DFT results

Compound  Symmetry  System  Method  Heat of solution of Al [eV]  Heat of solution of Al at saturation [eV]  Change of volume by one atom of Al [Å³]
C40 TiSi2  P6222  dilute Al solute  DFT-r2SCAN  0.53  0.86  3.8